Ge5Si (Imm2, #44), (010)-oriented surface, 6.1 Å film, hydrogen-capped by HSE06@PBE => calculated band gap 1.88 eV